First-principles data

tetragonal Ga2ScLa [P4/mmm, No. 123] by revTPSS -> D(E) averaged from about 0.4 eV below to about 0.4 eV above E_F 0.603 states/eV per atom
CuAl11 [C2/m], (100) surface, 21.7 Å film by DFT-r2SCAN -> surface formation energy 0.84 J m-2
rhombohedral Al3Pd4Ti [R-3m, No. 166], Ge at the Al position (Ge_Al) (site 1 of 2), 1-in-12 replacement by mBEEF (remark: doubtful: it includes the strain energy of another functional's geometry) -> substitution energy E_sub 1.70 eV
HfZr2TiTe8 [P2/m], sheet, 2 layers by MVS (remark: doubtful) -> D(E) averaged from about 0.2 eV below to about 0.2 eV above E_F 0.202 states/eV per atom